{"formula": "an extra Ni atom in amorphous HfSiO4", "case": "charge -1, Fermi level at mid-gap, mean over cells' lowest sites", "xc": "PBEsol on r2SCAN geometries", "remark": "not checked against measurements; a learned potential made the glass", "solution energy (against bulk Ni) [eV]": 3.83, "solution energy (against a free Ni atom) [eV]": -1.63}
{"formula": "amorphous LaAlO3", "case": "one Kr atom, at one cell's lowest site, centred 2.11 Å from the nearest atom of the undisturbed glass, closest contact Kr to O 2.89 Å", "xc": "r2SCAN on r2SCAN+rVV10 geometries", "remark": "not checked against measurements; a learned potential made the glass; bonds of the glass change; counted from a lower form of the glass", "solution energy (from the free gas, negative if bound) [eV]": 1.22}